Crystal & Symmetry & System & Functional & Average volume per atom [Å3/atom] \\
\hline
FeCo15Ni4 & P4/mmm & at 5 GPa & MEAM (force field) & 10.8 \\
ordered Mg$_{0.5}$Cd$_{0.5}$S$_{0.5}$Te$_{0.25}$Se$_{0.25}$ & P4/mmm, tetragonal & - & DFT-HSE06 & 22.0 \\